Computed values

HSEsol gives hexagonal TiVIr6 (P-6m2, no. 187) (pressurized to 10 GPa) a cell volume per atom of 13.2 Å^3/atom.
MACE-MPA-0 (machine-learned potential) predicts that IrPdSi2 (Pmc21) has a cell volume per atom of 14.7 Å^3/atom.